Simulation summary

We ran r²SCAN on triclinic Mg₂O₅Ta₂ (space group P-1) (without spin polarization) and found that its heat of formation is -2.75 eV per atom.

When monoclinic GeO₃Y (space group P2₁/c) is calculated with r²SCAN, the theoretical density is 4.81 g/cm³, the decomposition energy (negative if stable) is 45 meV per atom and the energy of cohesion is 6.10 eV per atom.

When monoclinic As₄InLaMg₃ (space group P2/m) is calculated with r²SCAN+rVV10, the magnetic moment is 0.00 μ_B/atom.

We ran the learned potential PET-MAD, at its own relaxed structure and not DFT's on monoclinic Hf₂O₆Si (space group C2/c) and found that its equilibrium volume predicted by a machine-learned interatomic potential is 10.40 Å³ per atom, its MLIP formation energy (MLIP-relaxed structures) is -3.489 eV per atom and its machine-learned force field energy above the hull of competing phases at MLFF-optimised geometries is 84 meV per atom.

Experiment gives Mn3Si (low temperature form, Fm-3m) a density of 6.71 g/cm³ (pycnometry). When cubic Mn₃Si (space group Pm-3n) is calculated with PBEsol, the theoretical density is 7.52 g/cm³, the decomposition energy (negative if stable) is 53 meV per atom and the density of states at the Fermi level is 1.39 per eV per atom.

We ran r²SCAN+U+rVV10 on triclinic CCu₉F₆O₃₂Si₁₂ (space group P-1) and found that its volume per atom is 12.4 Å³ per atom.

When hexagonal BaPd₃Si₅ (space group P6₃mc) is calculated with r²SCAN, the magnetic moment is 0.00 μ_B/atom.

We ran r²SCAN on hexagonal CuFeO₅Sc₂ (space group P-6m2) and found that its shear modulus G is 55 GPa and its E-modulus is 149 GPa.

We ran r²SCAN+rVV10 on BiGeSe4 (space group P21/c) and found that its magnetic moment is 0.00 μ_B/atom.

When hexagonal NiSiY (space group P-6m2) is calculated with r²SCAN, the theoretical density is 5.35 g/cm³, the decomposition energy (negative if stable) is 27 meV per atom, the energy of cohesion is 5.29 eV per atom and the density of states at the Fermi level is 0.87 per eV per atom.

When rhombohedral AsNbS₅ (space group R3m) is calculated with r²SCAN+rVV10, the heat of formation is -0.35 eV per atom.

We ran PBEsol on hexagonal Mn₃SiTi₂ (space group P6₃/mmc) and found that its heat of formation is -0.52 eV per atom.

When Al2GeS (space group I-42d) is calculated with HSEsol, the computed minimum direct energy gap is 2.05 eV, the computed energy gap including spin-orbit interaction is 1.66 eV, the theoretical density is 3.06 g/cm³ and the decomposition energy (negative if stable) is 52 meV per atom.

When monoclinic Al₈W₃ (space group C2/m) (start: HSE06) is calculated with G₀W₀@HSE06 with spin-orbit coupling, the energy margin of the topological classification (G0W0) is 0.40 eV, the E_inv (G0W0, negative for inverted bands) is -0.42 eV and the lasting inversion energy from one-shot GW is -0.40 eV.

We ran r²SCAN on trigonal Ba₅P₃Zr₂ (space group P3m1) (remark: the magnetic order is undecided) and found that its maximum on-site magnetic moment is 0.13 μB, its J_s is 0.06 T and its magnitude of the spin polarisation P at the Fermi energy is 18 %.

When orthorhombic La₄N₇NiZr₂ (space group Immm) is calculated with r²SCAN, the heat of formation is -1.45 eV per atom.